DFT results

At the rev-vdW-DF2 level, the reaction NiCp2* → Ni(cyclo[CCHCHCHCH])(Cp)* + H* on Ni/Si-terminated NiSi(111) precovered with 1.3 (Cp) per nm² (1.54 nm² surface supercell) shows a C-H distance in the transition state (breaking bond) of 1.56 Å, a magnitude of the transition state's imaginary frequency (rigid slab) of 816 cm-1, a net Bader charge on the adsorbate in the transition state of -0.80 e and a zero-point correction to the forward barrier of -0.19 eV.
At the HSE06 level, the Sn_Se defect in monoclinic As2Se3 [No. 14] (4e Wyckoff site, 2 As neighbours, mean distance 2.41 Å) (remark: a charge may not be stable) shows a transition level above valence band (0/-1) of 1.68 eV, a transition level below conduction band (0/-1) of 0.38 eV, a transition level above valence band (-1/-2) of 1.76 eV and a transition level below conduction band (-1/-2) of 0.30 eV.
According to RPBE//rev-vdW-DF2, the elementary step CH2CHC* + * → CHCHC* + H* on Ru(10-11) has an activation barrier from the adsorbed reactant of 0.35 eV.
According to ωB97M-V without VV10//ωB97X-D3(BJ), gaseous IrBr4 (name: iridium tetrabromide) (remark: a ground state's spin is unsure) has a dipole moment of 0.00 D.
At the r2SCAN level, Pt on Rh's site in RhSi [Pnma] shows a relaxation volume (192-site supercell) of 2.1 Å³, a distance from the defect atom to the nearest Si atom of 2.44 Å and a Bader charge of the Pt defect atom of -1.26 e.
According to HSE06 on r2SCAN+rVV10 geometries, a substrate-free HfO2 film with a thickness of 8 cation layers, cut parallel to the (101) plane of the polar Pca21 crystal (polar axis [001], NH occupying surface O sites at a coverage of 1 per 36 Å² on each face) (remark: this method missed its lab check; it may have no barrier to the lower form; sensitive to the arrangement of H; only metastable; the k-mesh can miss a band edge) has an ionisation energy (from the bulk band edge, polarization's positive face) of 5.97 eV and an ionisation energy (from the bulk band edge, polarization's negative face) of 7.92 eV.
At the HSE06 level, hydrogen interstitial (H_i) in a-In-Ga-Zn-O with In:Ga:Zn = 1:3:6 (sample #8 (154 atoms), Fermi level at the CBM, relative to ½H2) (remark: a learned potential made the glass; not checked against measurements) shows a formation energy at the most stable site (charge +1) of -0.85 eV and a formation energy at the most stable site (charge -1, counting only the hydride at -1) of 0.45 eV.
According to HSE06+D3(BJ)//r2SCAN+rVV10, Ru_6 cluster on 1L-WSe2 (most stable configuration found, no reaction with the surface) (remark: the same calculation in r2SCAN+rVV10 missed its lab check; its magnetic state differs between methods) has a binding energy per atom against isolated adatoms (positive if bound) of 1.23 eV and a binding energy per atom against free atoms (positive if bound) of 3.38 eV.
According to HISS + transition-state theory with a kT/h prefactor, oxygen vacancy near the a-HfO2/a-InGaZn4O7 interface (6.7 Å into the amorphous InGaZn4O7 from interface 1, total charge +2, reaction: H in the O vacancy + H on a nearby anion → the vacancy + H2) (remark: one path at one site in one model; the reactants have a lower arrangement; not checked against measurements) has a log10 of the zero-point-corrected forward rate per second (at 125 °C) of 6.3 and a log10 of the zero-point-corrected forward rate per second (at 400 °C) of 9.2.
At the ωB97M-V//PBE0-D3(BJ) level, the gas-phase reaction Zn(NiPr2)2 → Zn(NiPr2) + NiPr2 (remark: not checked against measurements) shows a bond dissociation enthalpy at 298 K of 312.0 kJ/mol, a Gibbs energy of reaction at 298 K and 1 bar of 249 kJ/mol, a Gibbs energy of reaction at 500 K and 1 bar of 203 kJ/mol and a Gibbs energy of reaction at 700 K and 1 bar of 158 kJ/mol.
At the scalar-relativistic MP2 level, the titanium–rhodium neutral-atom pair in isolation (lowest-energy electronic solution found, head-on encounter, energy as ECM) (remark: not checked against measurements) shows a distance of closest approach (at 100 eV) of 1.000 Å, a distance of closest approach (at 300 eV) of 0.798 Å, a distance of closest approach (at 1000 eV) of 0.591 Å and a distance of closest approach (at 3000 eV) of 0.4071 Å.
According to harmonic transition-state theory on optB88-vdW//rev-vdW-DF2, the reaction TiCpCl2* + AlH(CH3)2Cl* → Ti(CH3)CpCl2* + AlH(CH3)Cl* on Al-terminated γ-TiAl(110) (remark: the same calculation in rev-vdW-DF2 missed its lab check on barriers; a bond is so stretched that an adsorbate may be little more than its pieces; the barrier may be far too high, as the path may not begin at the reactant's lowest pose; only an estimate, as no saddle converged; further bonds break past the saddle) has a log10 of the forward rate constant in s⁻¹ (200 °C, per site at unit coverages) of -1.4, a log10 of the forward rate constant in s⁻¹ (300 °C, per site at unit coverages) of 1.0 and a log10 of the forward rate constant in s⁻¹ (400 °C, per site at unit coverages) of 2.6.
According to transition-state theory on optB88-vdW//r2SCAN+rVV10 (no better than guessing on published processes), the initial uptake of tricarbonyl(trimethylenemethane)ruthenium after the inhibitor methanethiol (100 Pa; a layer with a one-molecule gap in each cell wherever it stays) on TiN(100) (bare) versus OH-terminated a-SiO2 at 4.1 per nm² (p_precursor = 10 Pa) (remark: r2SCAN+rVV10 missed its lab check on sticking probabilities; first steps on ideal surfaces, not a film's selectivity; one patch of a glass that a learned potential made; the limits are for a further step that takes 1 s or no time; the reference surface relaxed to a lower form; the slab has a lower form; this approach missed its lab check on selectivity; uptake on TiN(100) is rough) has a lower limit of log10 of the uptake rate on TiN(100) over that on SiO2 (250 °C) of -14.6, a lower limit of log10 of the uptake rate on TiN(100) over that on SiO2 (350 °C) of -12.3, a upper limit of log10 of the uptake rate on TiN(100) over that on SiO2 (250 °C) of -12.3 and a upper limit of log10 of the uptake rate on TiN(100) over that on SiO2 (350 °C) of -8.4.
According to HSE06 on r2SCAN geometries, cobalt interstitial in hydrogenated silicon nitride glass (SiN:H), 20 at.% hydrogen (q = 0, cell-to-cell mean) (remark: not checked against measurements; the glass is a bond-switching model) has a barrier to migrate 10 Å from its lowest site of 2.17 eV.
At the PBEsol level, Ir_3 adsorbed on a 2D h-BN monolayer (most stable configuration found, no reaction with the surface) (remark: the same calculation in r2SCAN+rVV10 missed its lab check) shows a binding energy per atom against isolated adatoms (positive if bound) of 2.44 eV, an energy to detach one atom as an isolated adatom of 4.04 eV, an energy per atom relative to the bulk metal of 4.31 eV and a binding energy per atom against free atoms (positive if bound) of 4.07 eV.
At the rev-vdW-DF2 level, SiCl2 adsorbed on Si-terminated tetragonal MoSi2(112) precovered with 7.3 N per nm² (1.24 nm² cell) (remark: the surface itself rearranges; the layer has a lower arrangement that the search missed; may include a further rebuilding of the surface) shows a net Bader charge on the adsorbate of -0.08 e, a work function change on adsorption of 0.34 eV and a highest harmonic wavenumber of the adsorbate of 516 cm-1.